First-principles data

PET-MAD-S 1.6 (machine-learned potential) predicts that V2Ti3N4 (C2/m) (remark: without LO-TO splitting) has a maximum zone-center phonon frequency (no LO-TO splitting) of 667 cm⁻¹. SevenNet-0+D3(BJ) (machine-learned potential) gives C6H6N2OS2 (P21) (at 2 GPa) (remark: doubtful: it relaxed to a cell whose proportions differ from the given one's by over 8%; without LO-TO splitting) a maximum zone-center phonon frequency (no LO-TO splitting) of 3327 cm⁻¹. PET-OMat-S (machine-learned potential) predicts that Al2InYN4 (C2/m) (remark: without LO-TO splitting) has a maximum zone-center phonon frequency (no LO-TO splitting) of 626 cm⁻¹. HSE06+D3 gives COTe (R3m) (-1% strain applied along the [11-20] axis) (remark: doubtful: the differences between the cells may be largely numerical noise or rounding; without LO-TO splitting) a maximum zone-center phonon frequency (no LO-TO splitting) of 2032 cm⁻¹.